- CuC3NH4I (P-1), O-on-N substitution, chemical potentials set by the host's decomposition products: r2SCAN+rVV10 with HSE06 band edges (remark: further charges may be stable) ΔE_f(q = 0) with the Fermi energy at the VBM 1.39 eV
- In6MoO12 (R-3), In-on-Mo antisite, optimal growth conditions for forming the defect: r2SCAN with HSE06 band edges (remark: further charges may be stable) energy of defect formation with the Fermi level at the gap centre 2.74 eV
- (112) Ca2Pd3GaSi4 surface (P-4m2), PdSi termination above Ca2PdGaSi2: r2SCAN surface energy σ 1.00 J m-2
- (0001) NiGeO3 surface (R-3), Ni termination above 3 O, from the bulk band edges: r2SCAN+U E_vac − E_VBM 5.76 eV